Computed values

1. monoclinic Li3PTe2Se2 (Pc): PET-OMat-S (machine-learned potential) Hill-averaged shear modulus GH 8.76 GPa, E_Hill 23.19 GPa, maximum phonon frequency at Γ (simulation cell) 405.5 cm⁻¹, enthalpy of mixing ΔH_mix from the Pmn21 end members Li3PSe4 and Li3PTe4 2.924 meV atom⁻¹, νH 0.324, longitudinal sound speed in the polycrystalline material 3.059 km/s